w-BN in P63mc, +1.6% biaxial strain in the (10-10) plane, other dimensions held by PBEsol => lowest optical phonon at the zone centre (negative if imaginary) 464.2 cm⁻¹, mean electronic relative permittivity 4.682; vs measured: unstrained BN (phase not stated): electronic permittivity 4.5
Heusler TiCo2Sn in Fm-3m by PBE => lowest optical phonon at the zone centre (negative if imaginary) 194.4 cm⁻¹
Sr3MgNb2O9 in P-3m1, using the Ba3MgNb2O9 cell parameters by PBE => lowest optical phonon at the zone centre (negative if imaginary) -52.30 cm⁻¹
TaW in Cmmm, -1.2% biaxial strain in the (100) plane by PBE => lowest optical phonon at the zone centre (negative if imaginary) 141.5 cm⁻¹
HfZr5N6 in P-6m2 by PET-OMat-S (machine-learned potential) => lowest optical phonon at the zone centre (negative if imaginary) 68.94 cm⁻¹
ordered Sn0.5Si0.5O2 in Cmmm, -4.5% isotropic strain within the (100) plane by rigid-ion Morse (force field) => lowest optical phonon at the zone centre (negative if imaginary) 166.0 cm⁻¹
CaCdI4 in C2/m by PBEsol+D3 => lowest optical phonon at the zone centre (negative if imaginary) 38.47 cm⁻¹
GaAlPSb in Pmm2, (010) in-plane biaxial strain of +2%, no out-of-plane cell relaxation by PET-OMat-S+D3(BJ) (machine-learned potential) => lowest optical phonon at the zone centre (negative if imaginary) 76.33 cm⁻¹